Computed values

* orthorhombic ordered Ta0.5Nb0.5MoP2 (Amm2, no. 38): AM05 heat of formation -0.89 eV atom⁻¹
* monoclinic ZnSc2SeS3 (Cm, no. 8): PBEsol heat of formation -1.32 eV atom⁻¹
* Ti4W (I4/m): SevenNet-l3i5 (machine-learned potential) heat of formation -0.07 eV atom⁻¹
* Hf2Co3Al (Cmmm): OFR2 (remark: doubtful: it includes the strain energy of another functional's geometry) heat of formation -0.47 eV atom⁻¹
* trigonal Ga5Al3N7P (P3m1, no. 156): MACE-MPA-0 (machine-learned potential) heat of formation -0.69 eV atom⁻¹
* Zn5HgO6 (C2/m): r2SCAN+D3(BJ)-ATM heat of formation -1.28 eV atom⁻¹
* orthorhombic Bi2OSe2 (Cmc21, no. 36): r²SCAN heat of formation -0.68 eV atom⁻¹
* orthorhombic MgPd2Ga (Cmcm, no. 63): r²SCAN heat of formation -0.71 eV atom⁻¹
* tetragonal Zn5In2S8 (I-4m2, no. 119): PET-OMAD-S (machine-learned potential) heat of formation -0.72 eV atom⁻¹
* tetragonal Ni5Au (P4/mmm, no. 123): BEEF-vdW heat of formation 0.09 eV atom⁻¹
* orthorhombic Ag2ZnGeS2Te2 (Fmm2, no. 42): MS0 (remark: doubtful: it includes the strain energy of another functional's geometry) heat of formation -0.20 eV atom⁻¹
* orthorhombic Mo2CoB2 (Immm, no. 71): PBEsol heat of formation -0.56 eV atom⁻¹
* monoclinic Sr6CuN (C2/m, no. 12): MS-B86bl (remark: doubtful: it includes the strain energy of another functional's geometry) heat of formation -0.10 eV atom⁻¹
* tetragonal ordered CdS0.5Se0.25Te0.25 (P4mm, no. 99): HSE06 (remark: doubtful: it includes the strain energy of another functional's geometry) heat of formation -0.53 eV atom⁻¹
* tetragonal Mg2CuAlSe4 (I-42m, no. 121): PBEsol+D3 (remark: doubtful: it includes the strain energy of another functional's geometry) heat of formation -0.89 eV atom⁻¹
* hexagonal ordered Hf0.5Zr0.5B2 (P6/mmm, no. 191): TM heat of formation -1.12 eV atom⁻¹